First-principles data

| Compound | Space group | Case | Method | Remark | Result | lab value |
|---|---|---|---|---|---|---|
| Rh2ZnSi | P4/mmm | - | SCAN | - | density of states within about 0.2 eV of the Fermi energy 0.318 states/eV per atom; average electron speed at the Fermi level 5.870 10⁵ m/s | - |
| NaLi2P | Fm-3m | - | PET-OMat-S (machine-learned potential) | - | G_Hill 26.66 GPa; isotropic Young's modulus in the Voigt–Reuss–Hill (VRH) scheme 65.26 GPa; ν_VRH 0.224; v_L (polycrystal) 6.362 km s⁻¹; transverse wave speed c_T in a polycrystalline solid 3.795 km s⁻¹; θ_D from elastic constants 504.7 K | - |
| LiBaTlSb2 | I-4m2 | at the lattice parameters of LiBaInSb2 | DFT (LDA) | - | calculated band gap 0.00 eV | - |
| K3RbTl4S4 | P3m1 | - | BEEF-vdW | - | electron effective mass m* 0.37 m₀ | - |
| InGa2Se2 | Cm | at the lattice parameters of InGa2Te2 | DFT-PBEsol | - | wavenumber of the lowest-lying optical phonon at the Brillouin zone centre (negative if imaginary) 39.81 cm-1 | - |
| Ni5Ge | Cmmm | - | hybrid DFT (HSE06) | doubtful: the result may have an error that comes from the set-up or the analysis; without LO-TO splitting | highest Γ-point phonon frequency 447 cm-1 | - |
| TaNO | C2/m | -1.2% biaxial strain in the (100) plane | DFT-PBEsol | - | static k value 33.8 | - |
| BaZnOSe | Cmcm | at the lattice parameters of BaZnOS | DSH | - | calculated band gap 3.47 eV | - |
| cristobalite-type aluminum phosphate | I-4 | +2.25% uniaxial strain parallel to [100] | DFT-PBEsol | - | wavenumber of the lowest-lying optical phonon at the Brillouin zone centre (negative if imaginary) 99.75 cm-1 | - |
| InAlN2 | R-3m | under 10 GPa | DD-PBE0 | - | calculated band gap 3.38 eV | Al0.5In0.5N (alloy, wurtzite, P63mc): optical gap 2.56 eV (film, sputtered on sapphire, degenerate n-type 10^20-10^21 cm-3, Burstein-Moss shifted) |
| GaAl2BN4 | I-42m | (001) in-plane biaxial strain of -3%, no out-of-plane cell relaxation | HSE06+BSE | - | refractive index at 589 nm including excitonic effects 2.259 | - |
| aluminum monoxycarbide | I-42d | -1% uniaxial strain parallel to [100] | hybrid DFT (HSE06) | - | calculated band gap 2.85 eV | - |
| CaMgZnAl | F-43m | at 1.5 GPa | hybrid DFT (HSE06) | without LO-TO splitting | highest Γ-point phonon frequency 265 cm-1 | - |
| Ga3BP4 | R3m | - | MACE-MPA-0 (machine-learned potential) | - | bulk modulus 87 GPa | - |
| CsRbLi4BiSb | Pmm2 | - | DFT-PBEsol | - | wavenumber of the lowest-lying optical phonon at the Brillouin zone centre (negative if imaginary) 36.68 cm-1 | - |
| Sr6SnSiO2 | Fm-3m | - | PBEsol+D3(BJ) | - | bulk modulus 57 GPa | - |
| ScInN2 | R3m | +1.5% uniaxial strain parallel to [0001] | hybrid DFT (HSE06) | - | calculated min. direct gap 2.241 eV | - |
| HfZrGe2As2 | P4mm | - | DFT (r2SCAN) | - | E_f -0.77 eV per atom | - |
| Al3PAs2 | Imm2 | - | MS2 | - | calculated min. direct gap 1.935 eV | - |
| BaCd2AgSi | I4mm | - | DFT-PBEsol | - | atomic volume 23.8 Å³/atom | - |
| wurtzite AlN | P63mc | +4.5% shear strain between [1-100] and [11-20] | PBEsol+D3 | - | strain energy per atom 7.989 meV atom⁻¹; shear stress τ 5.456 GPa | - |
| SrBi2O4 | C2/m | - | r2SCAN+D3(BJ) | without LO-TO splitting | highest Γ-point phonon frequency 680 cm-1 | - |
| ZrSn6 | Fm-3m | at the lattice parameters of ZrIn6 | hybrid DFT (HSE06) | doubtful: the k-mesh, or the interpolation on it, may be too coarse | density of states within about 0.2 eV of the Fermi energy 0.358 states/eV per atom | - |
| HgCd4SSe4 | R3m | - | HSE12s | - | electron effective mass m* 0.10 m₀ | - |